Sn$_6$S$_3$SeTe$_2$ (C2/m, No. 12) by PBEsol -> mean distance from the Sn site to its 6 nearest neighbours 2.981 Å
CaSnF$_6$ (C2/m, No. 12) by PBEsol -> mean distance from the Sn site to its 6 nearest neighbours 1.976 Å